With SOGGA11-X, we obtain for lead calcium sulfide (PbCaS₂) (R-3m, no. 166) a calculated direct band gap of 4.070 eV.